DFT results

Task: estimate the r2SCAN+rVV10 result for KNa2IrCl6 [R3].
Answer: energy above hull 58 meV/atom, cohesive energy 3.44 eV/atom, density 3.27 g/cm³ and formation energy with spin-orbit coupling -1.584 eV/atom